Compound & Space group & System & Functional & Result \\
\hline
Ir & Fm-3m & solute W on the (111) surface, unreconstructed, with the B step (close-packed, with a triangular microfacet), on the vicinal (332) surface with terraces 12.5 Å wide, one W per 8.1 Å of step, with W in place of a top-layer Ir atom at the step's foot & PBEsol & vertical distance above the unrelaxed step edge -2.11 angstrom; lateral position relative to the bulk-terminated step edge (lower-terrace side positive) 0.83 angstrom; minimum W-Ir distance 2.61 angstrom \\
Al & Fm-3m & adsorbed atomic Cl on the (111) surface, unreconstructed, with the B step (close-packed, with a triangular microfacet), on the vicinal (332) surface with terraces 13.1 Å wide, one Cl per 8.5 Å of step, with Cl at the step, bonded to 1 Al of the step's edge & PBEsol & vertical distance above the unrelaxed step edge 1.83 angstrom; lateral position relative to the bulk-terminated step edge (lower-terrace side positive) 1.07 angstrom; minimum Cl-Al distance 2.15 angstrom \\
Mo & Im-3m & solute element Ga at the (110)-oriented free surface, (5 4 -1) vicinal slab, no reconstruction, steps ∥ [1-11], terraces 11.5 Å across, 1 Ga/8.1 Å of step, Ga-for-Mo substitution in the surface layer at the step foot & PBEsol & vertical distance above the unrelaxed step edge -2.01 angstrom; lateral position relative to the bulk-terminated step edge (lower-terrace side positive) 1.46 angstrom; minimum Ga-Mo distance 2.69 angstrom \\
Ru & P63/mmc & adsorbed atomic B on the (0001) surface, unreconstructed, with the B step (close-packed, with a triangular microfacet), on the vicinal (01-19) surface with terraces 10.5 Å wide on average, between A and B steps in turn, one B per 8.1 Å of step, with B at the step, in an hcp hollow, bonded to 1 Ru of the step's foot and 2 Ru of the terrace & PBEsol & vertical distance above the unrelaxed step edge -0.73 angstrom; lateral position relative to the bulk-terminated step edge (lower-terrace side positive) 2.02 angstrom; minimum B-Ru distance 2.01 angstrom \\